First-principles data

We ran HISS on tetragonal PdRh₃Ba₂Sb₄ (P4̄m2) and found that its N(E) within ~0.4 eV of EF is 0.424 states/eV per atom. When S_{O} (site 6 of 6) in triclinic Hf₃Lu₄O₁₂ (P1̄) (sublattice concentration 1/24) is calculated with r²SCAN, the theoretical widest DOS gap near the Fermi level EF is 4.107 eV and the theoretical electronic gap between occupied and empty levels is 4.107 eV. When tetragonal NiPt₆W (P4/mmm) is calculated with EAM (force field), the volume is 14.8 Å³ per atom. When hexagonal ZnCsAs(112̄0) (P6̄m2) (8.4 Å thick film) is calculated with HSE06, the electron affinity is 1.81 eV. When tetragonal Ru₃WTi₄(1 1 0) (P4/mmm) (6.5 Å thick film) is calculated with r2SCAN+rVV10, the surface formation energy is 3.15 J m⁻². When Zn substituting for Ge (site 1 of 2) in Ge3N4 (P31c) (1 in 12) is calculated with r2SCAN+rVV10 (remark: doubtful: it includes the strain energy of another functional's geometry), the substitution energy is 3.85 eV. We ran PBEsol on orthorhombic CaNaClBr₂ (Cmcm) and found that its compression modulus is 23 GPa. When tetragonal CuAg₅(1 1 0) (P4/mmm) (8.1 Å thick film) is calculated with HISS (remark: doubtful), the N(E) within ~0.2 eV of EF is 0.233 states/eV per atom. We ran PBEsol on monoclinic HgCu₂SiSSe₃ (Cm) and found that its polycrystalline shear modulus in the Voigt-Reuss-Hill approximation is 26.15 GPa, its Hill-averaged Young's modulus is 69.99 GPa, its VRH Poisson's ratio is 0.339, its speed of sound (longitudinal, polycrystalline) is 4.182 km/s, its aggregate shear-wave velocity VS is 2.066 km/s and its ΘD (elastic) is 249.6 K. We ran HSE06 on triclinic Ga₄Cu₇Au₃ (P1̄) and found that its N(E) within ~0.4 eV of EF is 0.238 states/eV per atom. When the (100) surface of TiNi8 (I4/mmm) (7.4 Å film) is calculated with CHGNet 0.3.0 (machine-learned potential), the surface formation energy is 1.78 J m⁻². When Co_{Pt} in orthorhombic AgPtF₄ (Fmmm) (sublattice concentration 1/4) is calculated with r²SCAN, the N(E) within ~0.4 eV of EF is 0.810 states/eV per atom, the spin polarization P close to the Fermi level is -29.82 %, the net spin magnetisation per cell is 3.537 μ_B and the highest spin moment of any atom is 1.848 μ_B. We ran PBEsol on Pb substituting for Ga in Sc2AgGa (Fm-3m) (1 in 8) and found that its substitution energy is 0.44 eV. We ran PBEsol+DMFT on monoclinic PdPt₅ (P2/m) and found that its long-time d-shell moment in the paramagnet (maximum over sites) is 0.068 μ_B, its largest instantaneous d-electron local moment is 0.785 μ_B and its quasiparticle mass renormalization is 1.020. We ran r²SCAN on As_{S} (site 2 of 2) in monoclinic Ca₅SrS₆ (C2/m) (sublattice concentration 1/24) and found that its lattice constant a is 7.084 angstrom, its b is 12.27 angstrom, its lattice constant c is 7.044 angstrom, its average distance from the impurity site to the 6 nearest atoms is 2.961 angstrom and its volume change per atom is 0.722 %. We ran vdW-DF3-opt2 on monoclinic ZrHf₃S₅Te₃ (Pm) and found that its theoretical electronic gap between occupied and empty levels is 0.000 eV. When monoclinic SnIn₅Ag₂(0 1 0) (Cm) (6.4 Å thick film) is calculated with r²SCAN (remark: doubtful: it includes the strain energy of another functional's geometry), the surface formation energy is 0.30 J m⁻². When tetragonal AlNiCoRu (I4̄m2) is calculated with HSE06, the N(E) within ~0.2 eV of EF is 0.301 states/eV per atom, the spin polarization P close to the Fermi level is -24.56 % and the highest spin moment of any atom is 2.148 μ_B. We ran r²SCAN on tetragonal MoTiN (P4/nmm) and found that its N(E) within ~0.4 eV of EF is 0.537 states/eV per atom. When the (111) surface of USn3 (Pm-3m) (5.2 Å film) is calculated with HLE17 (remark: not the ground state; doubtful), the work function Φ is 4.55 eV. When Fe_{Pt} (13-fold site) in orthorhombic PdPt₂Ge (Fmmm) (sublattice concentration 1/16) is calculated with r²SCAN, the N(E) within ~0.4 eV of EF is 0.356 states/eV per atom, the spin polarization P close to the Fermi level is -16.52 %, the net spin magnetisation per cell is 3 μ_B and the highest spin moment of any atom is 3.127 μ_B. When Cu_{Cd} in orthorhombic CdCa₂AsSb (Cmc2₁) (sublattice concentration 1/6) is calculated with vdW-DF2 (remark: doubtful), the substitution energy is 0.54 eV. We ran r²SCAN on V3Ag4 (Fmmm) (remark: doubtful: the cells may differ in a second way, such as a distortion that only some of them made, so their differences needn't come from the stated change) and found that its density is 8.861 g/cm^3, its average nearest-neighbor distance is 2.611 angstrom and its mean V–neighbor distance (14 nearest neighbors) is 2.854 angstrom. When monoclinic ReW₂S₄Se₂ (Cm) is calculated with r²SCAN, the N(E) within ~0.2 eV of EF is 0.490 states/eV per atom. When Zn substituting for Ir in Y3Ir2AgIn3 (P31m) (1 in 6) is calculated with r²SCAN, the N(E) within ~0.4 eV of EF is 0.541 states/eV per atom. We ran PBEsol on tetragonal Sn₄CdSe₅(1 0 0) (I4/m) (4.7 Å thick film) (remark: doubtful) and found that its work function Φ is 4.27 eV. When tetragonal Zn₂HgMgSe₄ (I4̄) is calculated with PET-MAD-S 1.6+D3(BJ) (machine-learned potential), the C44 is 30.52 GPa, the highest Γ-point phonon frequency of the simulation cell is 292.2 cm⁻¹, the VRH Poisson's ratio is 0.329, the speed of sound (longitudinal, polycrystalline) is 3.865 km/s, the aggregate shear-wave velocity VS is 1.953 km/s and the ΘD (elastic) is 223.6 K. When tetragonal Al₂CaTe₄(1 0 0) (I422) (4.0 Å thick film) is calculated with PBEsol, the ionisation energy is 5.51 eV. When rhombohedral PtMg₄Si₂(112̄0) (R3̄m) (11.0 Å thick film) is calculated with HISS, the N(E) within ~0.2 eV of EF is 0.360 states/eV per atom. We ran PBEsol on RbCaBrI2 (P21/m) and found that its theoretical band gap Eg is 3.66 eV. When hexagonal Mo₃W₄C₇ (P6̄m2) is calculated with PBEsol+DMFT, the long-time d-shell moment in the paramagnet (maximum over sites) is 0.047 μ_B and the largest instantaneous d-electron local moment is 1.704 μ_B. We ran RS-DDH on N_{O} in tetragonal MoCs₂OCl₅ (I4mm) (sublattice concentration 1/4) (remark: doubtful) and found that its theoretical widest DOS gap near the Fermi level EF is 3.221 eV.